We ran TASK on a C vacancy with added H near the interface of nitrided SiO2 on the polar faces of 4H-SiC (3.8 Å inside 4H-SiC at interface 1 with nitrided SiO2 (Si face, (0001))) (remark: one site in one model; shallow levels aren't counted; the passivant doesn't stay bonded at the defect; the defect moves or rebonds away from this site) and found that its stable charge with the Fermi level at the VBM of 4H-SiC is 3 e and its stable charge with the Fermi level at the CBM of 4H-SiC is -1 e.